Computed values

Calculations on Ca3Rh2Ge3 (Cmcm) with DFT (r2SCAN) yield an RMS Fermi velocity vF,rms of 3.96 10⁵ m/s.
Calculations on Ti5SiSb2 (I4/mcm) with DFT (r2SCAN) yield an RMS Fermi velocity vF,rms of 2.24 10⁵ m/s.
Calculations on cubic magnesium scandium oxide MgSc₃O₄ (Pm3̄m) with DFT (r2SCAN) yield an RMS Fermi velocity vF,rms of 7.06 10⁵ m/s.
With DFT (r2SCAN), we obtain for trigonal NbTa₃C₂S₄ (P3m1) an RMS Fermi velocity vF,rms of 6.16 10⁵ m/s and an in-plane ⟨ωp⟩ (r2SCAN) of 4.85 eV.
With DFT (r2SCAN), we obtain for FeIr4 (I4/mmm) an RMS Fermi velocity vF,rms of 4.58 10⁵ m/s.
Calculations on hexagonal titanium iron germanide TiFeGe (P6̄2m) with DFT (r2SCAN) yield an RMS Fermi velocity vF,rms of 2.14 10⁵ m/s and a difference in squared plasma frequency (majority spin minus minority spin) of 0.0 eV².
With DFT (r2SCAN), we obtain for tetragonal titanium phosphide Ti₃P (I4̄) an RMS Fermi velocity vF,rms of 1.37 10⁵ m/s.
With DFT (r2SCAN), we obtain for tetragonal tantalum nickel boride Ta₄NiB (P4/mcc) an RMS Fermi velocity vF,rms of 3.02 10⁵ m/s.
Calculations on trigonal potassium barium platinum phosphide KBaPt₂P₂ (P3̄m1) with DFT (r2SCAN) yield an RMS Fermi velocity vF,rms of 6.60 10⁵ m/s and an intermediate-to-minimum plasma frequency ratio of 12.1.
Calculations on 1T-TaS2 (P-3m1) with DFT (r2SCAN) yield an RMS Fermi velocity vF,rms of 5.93 10⁵ m/s and an in-plane ⟨ωp⟩ (r2SCAN) of 5.70 eV.
With DFT (r2SCAN), we obtain for orthorhombic niobium palladium silicide NbPdSi (Pnma) an RMS Fermi velocity vF,rms of 2.79 10⁵ m/s and an ωp,max/ωp,min of 1.12.
With DFT (r2SCAN), we obtain for NaSn2As2 (R-3m) an RMS Fermi velocity vF,rms of 4.72 10⁵ m/s and an intermediate-to-minimum plasma frequency ratio of 1.6.
With DFT (r2SCAN), we obtain for orthorhombic lanthanum ruthenium germanide La₃Ru₂Ge₃ (Cmcm) an RMS Fermi velocity vF,rms of 2.09 10⁵ m/s.